First-principles data

crystal & case & functional & remark & result \\
\hline
InGaZnO₄ with an amorphous structure & O atom (of a hydroxyl; neighbours Ga at 1.96 Å (which has 5 O), Zn at 2.07 Å (5 O), In at 2.55 Å (5 O); H at 1.000 Å; 1.0 Å from the defect) at interstitial H (charge -1; as a hydroxyl; nearest metals Ga at 2.6 Å, Zn at 2.6 Å, Zn at 2.8 Å, In at 2.9 Å and In at 3.1 Å) & HSE06 on r2SCAN geometries & such values missed their lab check; a learned potential made the glass; metals trap two of the electrons, and in HSE06 such forms are almost never as stable as charge +1 & C_Q (e²qQ/h) of ¹⁷O -4.29 MHz; quadrupole asymmetry parameter η 0.70 \\
amorphous In-Ga-Zn oxide (In:Ga:Zn = 2:1:1) & O atom (bonded to 3 In and 1 Ga at 1.83 to 2.33 Å), defect-free, quenched sample 4 & LAK on r2SCAN geometries & such values missed their lab check; a learned potential made the glass & C_Q (e²qQ/h) of ¹⁷O -2.36 MHz \\